compound  system  functional  remark  reactive adsorption energy from the gas (negative if exothermic) [eV]
XeF2 adsorption on NH2- and H-covered Si(100)-2×1, one NH2 and one H per dimer, all NH2 on the same side of the row  coverage 0.85 per nm², reacted: split into Xe (unbound) and 2 × F (on Si), 2 Xe-F bonds opened  rev-vdW-DF2//r2SCAN+rVV10  not checked against measurements; other products may be lower  -6.41